Computed values

Task: estimate the DFT-PBE result for Sr₃MgPtO₆ (R3̄c, No. 167) (-1.6% uniaxial strain parallel to [11̄00]).
Answer: E(ε) − E(0) 1.832 meV per atom and tension-positive uniaxial stress -2.476 GPa

Task: estimate the DFT-PBE result for Ga₃SbAs₂ (I4̄m2, No. 119).
Answer: calculated bandgap energy 0.00 eV

Task: estimate the SevenNet-0 (machine-learned potential) result for nickeline (NiAs) (P6₃/mmc, No. 194) (-2.4% isotropic strain within the (0001) plane) (remark: without LO-TO splitting).
Answer: highest phonon wavenumber at q = 0 (without LO–TO splitting) 200 cm-1

Q: What does DFT-r2SCAN give for WNbMo₂ (Fm3̄m, No. 225)?
A: The lowest optical-branch frequency at the BZ center (negative for an imaginary mode) is 186.4 cm-1.